Calculated properties

r²SCAN gives a Zn atom (bonded to 4 O; 3.06 Å from the defect) at interstitial H (charge -1; as H on metal; nearest metals Zn at 1.6 Å, Zn at 2.6 Å, Ga at 2.7 Å, Zn at 3.1 Å and In at 3.1 Å) in a-InGaZnO4 (low density, 5.24 g/cc) (remark: not checked against measurements; a learned potential made the glass; usually not the lowest form at this charge; without the cell's charged background, about 0.2 eV higher per unit of positive charge; with the core hole its sign may differ) an initial-state chemical shift of the Zn 1s binding energy from its mean in the defect-free film of -0.32 eV and an initial-state Zn 1s core-level shift (CLS) from the same atom's binding energy in the pristine structure of -0.02 eV.